Computed values

| Crystal | Case | Theory | Remark | Result |
|---|---|---|---|---|
| clean TiN(100) surface | reaction C2F3O2* → C2F3O* + O* at a full inhibitor layer of CF3COOH (bound by CF3COOH → C2O2F3* + ½ H2; 5.6 per nm²), 1.78 nm² supercell | optB88-vdW//r2SCAN+rVV10 | r2SCAN+rVV10 missed its lab check on layers' densities and losses | activation energy barrier 2.56 eV |
| amorphous HfO₂ with 6.7 OH per 100 Å² of surface | reaction O-H* + Mo(NMe2)4 → O-Mo(NMe2)3* + HNMe2 (Mo(NMe2)4 = tetrakis(dimethylamido)molybdenum), 1.19 nm² supercell | r2SCAN+rVV10 | this method missed its lab check on barriers; a spin crossing wasn't calculated; a structure isn't fully relaxed; its electronic state is in doubt; one patch of a glass that a learned potential made; the path was followed in a higher electronic state | activation energy from the adsorbed state 0.15 eV |
| amorphous SiO₂ with 4.1 OH per 100 Å² of surface | reaction O-H* + Co(iPr-amd)2 → O-Co(iPr-amd)* + HiPr-amd (Co(iPr-amd)2 = bis(N,N'-diisopropylacetamidinato)cobalt), 1.45 nm² supercell | optB88-vdW//r2SCAN+rVV10 | r2SCAN+rVV10 missed its lab check on barriers; from a constrained structure, not a true saddle; one patch of a glass that a learned potential made; the slab has a lower form | activation energy from the adsorbed state 0.63 eV; transition-state energy relative to the separated reactants -1.24 eV |